Computed values

a mean-field microkinetic model on r²SCAN+rVV10//rev-vdW-DF2 (worse than guessing on published processes) run on Ir-on-Ir(111) thermal ALD (Ir(C5H5)(CO)2 → CH₃CH₂I → H₂), doses: 10 Pa for 2 s then 100 Pa for 10 s then 100 Pa for 10 s, with 5 s purges (remark: this model missed its lab check; the precursor already loosens a ligand as it lands; the model has no sink for the precursor's carbon, so any that stays limits growth; no growth of Ir, with solid C favoured; that may be false, as this functional puts deposition too far uphill) finished: net Ir growth per cycle (200 °C) = 0.00 atoms/nm²
a mean-field microkinetic model on optB88-vdW//rev-vdW-DF2 (worse than guessing on published processes) run on thermal ALD of IrSi on Si-terminated IrSi(011) (axes b < a < c) from Ir(EtCp)(cod), then SiH4, doses: 10 Pa for 2 s then 100 Pa for 10 s, with 5 s purges, cod: 1,5-cyclooctadiene (remark: this model missed its lab check; growth from the precursor alone may be false; the model has no sink for the precursor's carbon, so any that stays limits growth; no growth of IrSi, with solid SiC favoured; that may be false, as this functional puts deposition too far uphill; not yet steady) finished: net Ir growth per cycle (100 °C) = 0.00 atoms/nm², net Si growth per cycle (100 °C) = 0.00 atoms/nm²